Calculated properties

## amorphous InGaZnO4 with 6.9 OH per nm², surface O atom (bonded to Ga, and to Si of the adsorbate; level with the adsorbate-free surface's top heavy atom) beside the adsorbed product of the step O-SiH3* + H2O → O-SiH2(OH)* + H2 (earlier: SiH3(NiPr2) binds at O-H and loses NiPr2 as HNiPr2), coverage 0.86 per nm²
HSE06 ΔSCF on r²SCAN+rVV10 geometries results
remark: its lab check passed, but had no case like this; one small patch, and a learned potential made the glass; the surface is metastable, as it has a lower form; the product may have lower forms
core-level O 1s binding energy (from the vacuum level of the adsorbate-free surface, calibrated to one measured line): 536.05 eV
core-level O 1s binding-energy shift (relative to the substrate's own line): 1.51 eV